Al2NiO4 spinel was studied in r²SCAN, where its largest site-resolved magnetic moment equals 1.61 μ_B, its spontaneous magnetization equals 0.00 T and its magnetic energy difference ΔE = E_other − E_FM (lowest-energy other order) equals -9 meV per magnetic atom.
Al4CuCoNa2Si2 (space group I4/mmm) was studied in r²SCAN (remark: the magnetic order is undecided), where its largest site-resolved magnetic moment equals 0.52 μ_B, its spontaneous magnetization equals 0.02 T, its spin polarization ratio at the Fermi energy (absolute value) equals 8 % and its magnetic energy difference ΔE = E_other − E_FM (lowest-energy other order) equals 3.6 meV per magnetic atom.
Cr4ZrN5 (space group P63/mmc) was studied in r²SCAN, where its largest site-resolved magnetic moment equals 2.39 μ_B, its spontaneous magnetization equals 0.00 T, its spin polarization ratio at the Fermi energy (absolute value) equals 0.00 % and its magnetic energy difference ΔE = E_other − E_FM (lowest-energy other order) equals -173 meV per magnetic atom.
K15O8 (space group F-43m) was studied in r²SCAN (remark: the magnetic order is undecided), where its largest site-resolved magnetic moment equals 0.16 μ_B, its spontaneous magnetization equals 0.02 T and its magnetic energy difference ΔE = E_other − E_FM (lowest-energy other order) equals 0.0 meV per magnetic atom.
GdCu8Cd3GaGe3Te4Se12 (space group Cm) was studied in r2SCANh, where its largest site-resolved magnetic moment equals 7.02 μ_B and its spontaneous magnetization equals 0.10 T.
MgRhIr2O8 (space group Immm) was studied in r²SCAN, where its largest site-resolved magnetic moment equals 0.49 μ_B, its spontaneous magnetization equals 0.00 T, its spin polarization ratio at the Fermi energy (absolute value) equals 0.00 % and its magnetic energy difference ΔE = E_other − E_FM (lowest-energy other order) equals -13 meV per magnetic atom.
Within r²SCAN, Pd7Fe2 (space group C2/m) is found to have a largest site-resolved magnetic moment of 3.53 μ_B, a spontaneous magnetization of 0.81 T, a spin polarization ratio at the Fermi energy (absolute value) of 57 % and a magnetic energy difference ΔE = E_other − E_FM (lowest-energy other order) of 38 meV per magnetic atom.
Mn12AgSe12At (space group P1) was studied in HSE, where its largest site-resolved magnetic moment equals 4.40 μ_B, its spontaneous magnetization equals 0.00 T and its magnetic energy difference ΔE = E_other − E_FM (lowest-energy other order) equals -76 meV per magnetic atom.